{"formula": "HSbTe₂", "sg": "C2/m, No. 12", "xc": "SCAN", "remark": "doubtful: the gap is so narrow that the bands may be inverted", "orientationally averaged effective hole mass (harmonic average) [m_0]": 0.497}
{"formula": "Nb₆Cr₂Sn", "sg": "Imm2, No. 44", "case": "+1.5% (001) biaxial strain", "xc": "WC", "density of states N(E) averaged over approximately E_F ± 0.2 eV [states/eV per atom]": 1.076}